Calculated properties

Formula & Symmetry & Case & Method & Magnetic moment [μB per atom] \\
\hline
CoMnV$_2$(110) & P4/mmm, No. 123 & 8.1 Å thick layer & rev-vdW-DF2 & 0.11 \\